Simulation summary

HSE06 on r²SCAN+rVV10 geometries gives In-doped antipolar orthorhombic Pbca ZrO2 with 6.25% In on the cation sites and 1.56% charge-compensating O vacancies on the O sites (Zr30In2O63 SQS supercell, one configuration, matched to the polar phase's (111) plane at 0% biaxial strain, own lowest-energy orientation) (remark: not checked against measurements) an energy above the polar Pca2_1 film of -4.3 meV per formula unit. r²SCAN gives polar orthorhombic (Pca21) HfO2 with Er on 6.25% of the cation sites and compensating vacancies on 1.56% of the O sites (Hf30Er2O63 SQS supercell, one configuration, matched to the polar phase's (111) plane at 0% biaxial strain, own lowest-energy orientation) (remark: not checked against measurements) an energy above the polar Pca2_1 film of 0.0 meV per formula unit. HSE06 on r²SCAN+rVV10 geometries gives (La, Ta) co-doped monoclinic ZrO2 (P21/c) with 6.25% La and 6.25% Ta on the cation sites (Zr28La2Ta2O64 SQS supercell, one configuration, matched to the polar phase's (001) plane at 0% biaxial strain, own lowest-energy orientation) (remark: not checked against measurements) an energy above the polar Pca2_1 film of -34.6 meV per formula unit. r²SCAN gives Be-doped antipolar orthorhombic Pbca Hf0.5Zr0.5O2 with 3.12% Be on the cation sites and 1.56% charge-compensating O vacancies on the O sites (Zr16Hf15BeO63 SQS supercell, one configuration, matched to the polar phase's (001) plane at +2% biaxial strain, own lowest-energy orientation) (remark: not checked against measurements) an energy above the polar Pca2_1 film of -15.5 meV per formula unit.